At the DFT-r2SCAN level, GaAlS3 in Cc shows a formation energy from the elements of -1.05 eV atom⁻¹.